Within PET-OMAD-S+D3(BJ) (machine-learned potential), tetragonal YSc<sub>2</sub>InN<sub>4</sub> [No. 119] (+1.5% biaxial strain in the (001) plane, other dimensions held) is found to have an energy relative to the unstrained structure of 7.287 meV atom⁻¹ and an average of the two in-plane principal stresses (tension taken as positive) of 6.212 GPa.